Computed values

Task: estimate the RPBE on r2SCAN geometries result for the recoil ejection of OH from the surface of rearranged form of amorphous HfO2 with F, then modified (added HF: 0.8 per nm²) (whole OH group kicked along the outward surface normal, 2 O–Hf bonds to the surface, group's O atom 2.52 Å below the topmost atom, 1.19 nm² cell, 0 K) (remark: not checked against measurements; a learned potential made the glass).
Answer: frozen-fragment dissociation energy for loss of neutral OH 5.92 eV